Simulation summary

When ThPBr (R-3m, #166) is calculated with HSE06, the theoretical Eg^dir is 1.84 eV.